Calculated properties

| Formula | Space group | Case | Functional | Result |
|---|---|---|---|---|
| InGaS2 | P-6m2 | Cd substituting for In, 25% Cd | LDA | calculated largest spacing between adjacent energy levels near the Fermi level 0.416 eV; calculated electronic gap between occupied and empty levels 0.000 eV |
| orthorhombic CoB | No. 62 | (001) surface, 5.8 Å thick | PBEsol | nearest-neighbor distance averaged over all atoms 1.882 Å; vertical distance between the film's topmost and bottommost nuclei 4.556 Å; smallest interatomic separation 1.724 Å |
| triclinic Ga2Se2S | No. 1 | - | PBE | direction-averaged hole mass mh (harmonic mean) 0.387 m_0; excess enthalpy over a mechanical mixture of Cc Ga2Se3 and Cc Ga2S3 5.324 meV/atom |
| Li2Mg | Cmcm | Cd substituting for Mg, 1 in 12 | MACE-MPA-0 (machine-learned potential) | substitutional energy -0.56 eV |